Computed values

Q: What does r²SCAN-D4//ωB97X-D3(BJ) give for the dissociative (e, 2e) ionization of an isolated (CuCl)2 cluster into CuCl⁺ and CuCl (remark: not checked against measurements)?
A: The thermodynamic energy threshold E<sub>thr</sub> at 0 K is 12.21 eV.

Task: estimate the CCSD(T)//ωB97X-D3(BJ) result for electron-impact ion-pair formation from gas-phase HfHCl<sub>3</sub> giving HfHCl<sub>2</sub>⁺ and Cl⁻ (remark: not checked against measurements).
Answer: thermodynamic energy threshold E<sub>thr</sub> at 0 K 9.45 eV

Task: estimate the CCSD(T)//ωB97X-D3(BJ) result for the gas-phase dissociative electron attachment e⁻ + nPrNH2 → CH3CH2CH2NH + H⁻ (parent molecule: propylamine) (remark: not checked against measurements).
Answer: thermodynamic energy threshold E<sub>thr</sub> at 0 K 3.48 eV

Q: What does r²SCAN-D4//ωB97X-D3(BJ) give for the gas-phase dissociative ionization e⁻ + Nb(NtBu)(NEt2) → Nb(NEt2)⁺ (rearranged) + NtBu + 2 e⁻ (remark: not checked against measurements; a ground state's spin is unsure)?
A: The thermodynamic energy threshold E<sub>thr</sub> at 0 K is 10.70 eV.